We ran r2SCAN+rVV10 on Ba$_2$SbH in R$\bar{3}$m and found that its magnetization M is 0.0 μ_B/atom. When HoSbTe$_3$ in R$\bar{3}$m is calculated with r2SCAN+rVV10, the K$_0$ is 29 GPa. Measurements on TiSi2 (Fddd) find a work function of 3.95 eV. We ran r²SCAN on the (130) surface of C49 TiSi2 in Cmcm and found that its work function Φ is 4.3 eV. We ran r²SCAN on the (100) surface of KPaO3 in Pm-3m and found that its VBM depth below vacuum is 4.5 eV. We ran HSE06 on In$_2$Se$_2$S in R3m and found that its theoretical E$_g$ is 1.6 eV. When Mn$_7$F$_{16}$ in R$\bar{3}$ is calculated with r2SCAN+U, the volume per atom is 14 Å^3/atom. We ran G0W0 from r2SCAN, before the exciton on GaIn$_3$O$_6$ in R$\bar{3}$ and found that its theoretical G0W0 band gap without excitonic effects is 3.30 eV. We ran r²SCAN on La4As3 in I-43d and found that its ρ is 6.60 g/cm3, its energy relative to competing phases is 40 meV per atom, its cohesive energy is 5.01 eV per atom and its total DOS at the Fermi energy is 1.10 per eV per atom. When cobalt antimony sulfide (100) in P2$_1$3 (treated as non-magnetic) is calculated with r²SCAN, the surface energy γ is 1.0 J/m². When PdP in P6$_3$/mmc is calculated with r²SCAN, the magnetization M is 0.0 μ_B/atom. We ran r²SCAN on a He interstitial defect in AlHf$_3$C$_2$ MAX phase in P6$_3$/mmc and found that its He–host binding energy for a single guest atom is -1.75 eV, its ΔV on adding one He atom is 4.8 Å3 and its He-induced change in net cell magnetic moment (one atom added) is 0.00 Bohr magnetons. When AlMg$_8$ (110) in I4/mmm is calculated with r2SCAN+rVV10, the surface energy γ is 0.9 J/m². When Ag$_3$Dy$_3$Sb$_4$ in I$\bar{4}$3d is calculated with HSE06 (remark: 4f levels left out), the theoretical E$_g$ is 0.9 eV. When KSi$_3$As$_3$ in Pbam is calculated with evGW0 from r2SCAN, the minimum direct band gap (evGW0) is 2.52 eV. We ran r2SCAN+rVV10 on a neutral Ti monovacancy in Th2S3-type titanium(III) oxide in Pnma (remark: unsure) and found that its net magnetic moment of the vacancy supercell relative to the pristine supercell is 0.00 Bohr magnetons. We ran HSE06, as a correction to r2SCAN+rVV10 on orthorhombic holmium manganite (100) (remark: 4f levels left out) and found that its IP (HSE06) is 5.64 eV and its electron affinity χ calculated with HSE06 is 3.01 eV.